DFT results

Compound, Space group, Case, Theory, Remark, Result
pre-reactive complex for the oxidative addition reaction NiCl2 + Si2H6 → Ni(SiH3)2Cl2 in the gas phase, -, on the triplet surface, ωB97X-D3(BJ), -, Si–Si distance (breaking bond) 2.32 Å; Mayer bond order of the silicon–silicon bond that breaks during the reaction 0.89; distance between the Ni and Si atoms that become bonded in the reaction 2.69 Å; MBO of the Ni–Si bond that forms in the reaction 0.25
VN, P-6m2, interstitial cobalt atom, r²SCAN, not checked against measurements, solution energy of Co relative to bulk Co 7.44 eV
θ-CuAl2(001) slab with one Ga atom substituted at the Cu site 3.5 Å below its Al-terminated surface, -, -, rev-vdW-DF2, -, vertical offset of Ga above the highest atoms of the clean substrate -3.39 Å; shift of Ga from its lattice site 0.07 Å; Ga–Cu nearest-neighbour distance 2.44 Å; Ga–Al nearest-neighbour distance 2.66 Å; q_Bader(Ga) -1.38 e; maximum relaxation distance of any host atom 0.14 Å
unsupported (010) nanosheet comprising 6 cationic layers of m-Hf0.5Zr0.5O2 (P21/c), -, "interleaved Hf and Zr planes, top and bottom surfaces each with 2 NH3 adsorbed per 27 Å² cell", r2SCAN+rVV10, not checked against measurements; sensitive to the arrangement of H; the k-mesh can miss a band edge, bulk-based electron affinity of the surface with the higher vacuum level 0.54 eV; bulk-referenced electron affinity (lower-vacuum-level side) 0.46 eV
monoclinic HfO2, P21/c, "Se on O's site, on the O site with 3 Hf neighbours at a mean 2.08 Å, net spin 0 μB at charge +2 and 1 μB at charge +1", HSE, "it has rearranged away from the named sites; one charge is never the lowest (negative U); the host also self-traps holes; such barriers missed their lab check, and real ones can be far lower", "classical hole-capture energy barrier from the crossing of the configuration-coordinate curves, initial charge +1 0.09 eV; Marcus barrier for hole capture in charge state +1 0.04 eV"
"O-WF5*-bearing amorphous Al2O3 surface with 7.2 OH per nm², made by O-H* + WF6 → O-WF5* + HF", -, "reaction WF5* + H2 → WHF4* + HF, surface cell area 1.11 nm², p = 10 Pa", transition-state theory on r2SCAN+rVV10, not checked against measurements; one patch of a glass that a learned potential made; the precursor's own reaction is doubtful; the slab has a lower form, "common logarithm of the net per-site reaction rate in s⁻¹ at 150 °C, competition from other reactions ignored -16.9; common logarithm of the net per-site reaction rate in s⁻¹ at 250 °C, competition from other reactions ignored -13.3; common logarithm of the net per-site reaction rate in s⁻¹ at 350 °C, competition from other reactions ignored -10.8; common logarithm of the net per-site reaction rate in s⁻¹ at 450 °C, competition from other reactions ignored -9.0"
Si-terminated (112) slab of tetragonal WSi2 with As substituted at one Si site 2.5 Å below the surface, -, -, r2SCAN+rVV10 on rescaled rev-vdW-DF2 geometries, the same calculation in rev-vdW-DF2 missed its lab check on pure metals, "energy change on replacing one silicon atom with arsenic drawn from gaseous AsH3 less 3/2 H2, the removed atom going to solid silicon 0.27 eV; segregation energy E_seg with respect to the same type of site at a depth of 4.4 Å (negative if this site is favoured) 0.13 eV"
a-InGaZnO4, -, "In atom (with a share of the trapped electrons; neighbours O at 2.18, 2.19, 2.33, 2.35 and 2.49 Å; nearest metal In at 2.94 Å; 5.32 Å from the defect) at interstitial H (charge -1; as a hydroxyl; nearest metals Zn at 2.3 Å, Ga at 2.4 Å, Zn at 2.6 Å, Ga at 2.7 Å and Zn at 2.7 Å)", r²SCAN, "not checked against measurements; a learned potential made the glass; the structure isn't a minimum in HSE06; it may ionize in a larger cell; metals trap two of the electrons, and in HSE06 such forms are almost never as stable as charge +1; includes a lasting rearrangement of the glass; without the cell's charged background, about 0.2 eV higher per unit of positive charge; with the core hole its sign may differ", initial-state contribution to the In 1s binding energy shift from the average over In atoms in the defect-free film 0.15 eV; change in the atom's initial-state In 1s binding energy on introducing the defect -0.23 eV
(110) superlattice composed of the perovskites SrTiO3 and BaTiO3, -, "1 and 3 cation planes in turn, stress-free, space group Pm, pseudocubic axes a ≤ b", PBEsol on r2SCAN+rVV10 geometries, not checked against measurements, ⟨Z*aa⟩ of Ti 6.36 e; mean Ti BEC along b 6.36 e; average Born effective charge of Ti along the c axis 6.56 e; ⟨Z*aa⟩ of O -3.04 e; mean O BEC along b -3.04 e; average Born effective charge of O along the c axis -3.10 e
hexagonal La2O3, P-3m1, "lanthanum-site germanium, most stable geometry for each charge state", HSE, not checked against measurements, "change in defect formation energy at -1.5% volumetric strain under hydrostatic deformation, charge state -3, Fermi level at the VBM 164 meV; change in defect formation energy at +1.5% volumetric strain under hydrostatic deformation, charge state -3, Fermi level at the VBM -189 meV; formation energy at -2% (001) biaxial strain relative to the unstrained crystal, charge state -3, Fermi level at the valence band maximum 474 meV; formation energy at +2% (001) biaxial strain relative to the unstrained crystal, charge state -3, Fermi level at the valence band maximum -956 meV; change in defect formation energy at -1% strain under uniaxial stress along [100] for charge state -3, most favorable orientation, Fermi level at the VBM -84 meV; change in defect formation energy at +1% strain under uniaxial stress along [100] for charge state -3, most favorable orientation, Fermi level at the VBM -127 meV"
F on O's site in amorphous In-Ga-Zn oxide (In:Ga:Zn = 3:1:1), -, "charge -1, as a fluoride ion, with two electrons trapped near it, with F bonded to Zn at 2.04 Å, In at 2.22 Å, Zn at 2.25 Å, In at 2.57 Å", r²SCAN, a learned potential made the glass; in a larger cell the conduction band may take its electrons, "highest defect-mode frequency in the harmonic, fixed-host approximation 385 cm^-1; AIM charge q(F) of that atom -0.82 e"
Cu(111) (clean surface), -, "ordered monolayer of the thiol C6HF5S (R-SH → RS* + ½ H2, R = pentafluorophenyl), coverage 3.04 molecules nm⁻², 1 per surface cell", rev-vdW-DF2, this kind of calculation missed its lab check; without the metal adatoms that real thiolates bind, "height of the monolayer's topmost atom above that of the uncoated surface, excluding hydrogen atoms 5.8 Å"
Si4O5N2 on Si(001), -, "Si dangling bond (backed by three Si, a centre of the Pb family) near the interface, 0.9 Å into the Si from interface 1, total charge 0, reaction: Si• + HF → Si-F + H", r2SCAN+rVV10, "one path at one site in one model; a route with other bond changes is lower; the released atom ends up bonded, not free; not checked against measurements", "ETS − E(DB⁰) − E(HF, gas) 0.96 eV"
SiH4 on Si-precovered Ir(111) (7.8 Si/nm²), -, cell cross-section 1.03 nm^2, RPBE//rev-vdW-DF2, the same calculation in rev-vdW-DF2 missed its lab check on clean surfaces, Ead (negative = bound) 0.14 eV
WC, P-6m2, "randomly placed B atoms on C sites, 11.8 per 100 lattice sites, or 24% of the C sites", GGA-PBEsol, -, crystal density 15.5 g/cm³; volumetric strain with respect to the ideal crystal with an equal number of sites (error bar of at least 0.5 percentage points) 2.0 %
the reaction Mo(CO)2* → Mo(CO)* + CO* on Mo/N-terminated β-Mo2N(001), -, -, harmonic transition-state theory on RPBE//rev-vdW-DF2, the surface itself rearranges; the saddle has no imaginary mode on a rigid slab, "log10(k1/s⁻¹), forward step, T = 200 °C 0.3; log10(k1/s⁻¹), forward step, T = 300 °C 2.5; log10(k1/s⁻¹), forward step, T = 400 °C 4.1"